Calculated properties

Task: estimate the r2SCAN ΔSCF on r2SCAN+rVV10 geometries result for a surface Ga atom (bonded to 4 O, and to N of the adsorbate; 0.2 Å below the adsorbate-free surface's top heavy atom) beside reacted SiMe2(NMe2)2 (split into C4H12NSi (on Ga and O) and C2H6N (on Ga)) on pristine (010) facet of β-phase Ga2O3 (adsorbed at a surface density of 0.73 × 10¹⁴ per cm²) (remark: its lab check passed, but had no case like this; the surface is metastable, as it has a lower form; its calibration, in a metal, may not carry over; other products may be lower).
Answer: Ga 2p3/2 core-level binding energy (CLBE, from the surface's pre-adsorption vacuum level, aligned to one measured peak) 1123.16 eV